bare Co(0001), reaction BCl3 → BCl2* + Cl* (dissociative adsorption), 0.84 nm² cell
functional: r2SCAN+rVV10
Bader charge of reacting B (TS): 1.12 e
Bader charge of reacting Cl (TS): -0.56 e